Computed values

At the MACE-MPA-0 (machine-learned potential) level, In$_5$As$_3$Sb$_2$(100) surface (Imm2, no. 44) (9.0 Å thick layer) shows an E$_{surf}$ of 0.41 J/m2.
According to DFT (PBE), the (10-10) surface of NbMn (R-3m) (3.5 Å film) (remark: doubtful) has an E$_{surf}$ of 2.02 J/m2.
At the DFT (PBEsol) level, the (001) surface of C49 TiSi2 (Cmcm) (3.6 Å film) shows an E$_{surf}$ of 1.96 J/m2.
At the DFT (PBE) level, the (11-20) surface of InAl3P4 (P3m1) (5.9 Å film) shows an E$_{surf}$ of 0.75 J/m2.
At the DFT (PBEsol) level, the (010) surface of Ta3Mo2 (Fmmm) (9.2 Å film) shows an E$_{surf}$ of 2.75 J/m2.
According to PET-MAD-S 1.6 (machine-learned potential), LiVO$_2$(11$\bar{2}$0) surface (R$\bar{3}$m, no. 166) (5.5 Å thick layer) has an E$_{surf}$ of 1.41 J/m2.
According to PET-OMAD-S (machine-learned potential), NiSi(001) surface (Pmmn, no. 59) (4.7 Å thick layer) has an E$_{surf}$ of 1.83 J/m2.
At the PET-OMat-S (machine-learned potential) level, the (001) surface of Ni3Sn2Bi2 (C2/m) (10.4 Å film) shows an E$_{surf}$ of 0.53 J/m2.
According to MACE-MPA-0 (machine-learned potential), MoNiSi(110) surface (F$\bar{4}$3m, no. 216) (9.9 Å thick layer) has an E$_{surf}$ of 1.84 J/m2.
At the DFT (PBEsol) level, CsKSiF$_6$(110) surface (F$\bar{4}$3m, no. 216) (9.1 Å thick layer) shows an E$_{surf}$ of 0.14 J/m2.
According to DFT (PBE), rhombohedral LaGaO$_3$(11$\bar{2}$0) surface (11.2 Å thick layer) has an E$_{surf}$ of 0.89 J/m2.
At the DFT (LDA) level, PbFCl-type YOCl(100) surface (3.9 Å thick layer) (remark: doubtful: it includes the strain energy of another functional's geometry) shows an E$_{surf}$ of 0.69 J/m2.
According to EAM (force field), WMo$_2$(110) surface (I4/mmm, no. 139) (6.6 Å thick layer) has an E$_{surf}$ of 2.32 J/m2.
At the DFT (LDA) level, body-centered tetragonal Sn(110) surface (I4/mmm, no. 139) (10.0 Å thick layer) (remark: doubtful) shows an E$_{surf}$ of 0.50 J/m2. Experimentally, Sn (I41/amd) has a mean surface energy of 0.685 J/m² (solid-vapour, at the melting point).
According to PET-MAD-S 1.6 (machine-learned potential), AuCuSnBi(11$\bar{2}$0) surface (P3m1, no. 156) (8.9 Å thick layer) has an E$_{surf}$ of 0.69 J/m2.
According to RPBE, MnP-type NiGe(001) surface (11.5 Å thick layer) (remark: doubtful: it includes the strain energy of another functional's geometry) has an E$_{surf}$ of 1.36 J/m2.
According to DFT (PBE), YAl$_3$N$_4$(100) surface (C2/m, no. 12) (4.9 Å thick layer) has an E$_{surf}$ of 2.17 J/m2.
According to MACE-MPA-0 (machine-learned potential), K$_2$Pb$_2$Si$_2$O$_7$(10$\bar{1}$0) surface (P$\bar{3}$, no. 147) (14.9 Å thick layer) has an E$_{surf}$ of 0.40 J/m2.
According to PET-OMat-S (machine-learned potential), InAlN$_2$(11$\bar{2}$0) surface (P3m1, no. 156) (8.3 Å thick layer) has an E$_{surf}$ of 1.33 J/m2.
At the DFT (PBEsol) level, the (11-20) surface of ScAl2P3 (P-6m2) (3.6 Å film) shows an E$_{surf}$ of 0.78 J/m2.
According to DFT (PBE), the (11-20) surface of Ga3NAs2 (P3m1) (3.7 Å film) has an E$_{surf}$ of 0.20 J/m2.
At the DFT (PBEsol) level, CdIn$_2$Se$_4$(101) surface (I$\bar{4}$2m, no. 121) (5.2 Å thick layer) shows an E$_{surf}$ of 0.35 J/m2.
At the PET-OMat-S (machine-learned potential) level, the (010) surface of Cd3HgTe4 (Cm) (9.2 Å film) shows an E$_{surf}$ of 0.13 J/m2.
At the DFT (r2SCAN) level, GaAlS$_3$(100) surface (C2/m, no. 12) (7.6 Å thick layer) (remark: doubtful: it includes the strain energy of another functional's geometry) shows an E$_{surf}$ of 0.09 J/m2.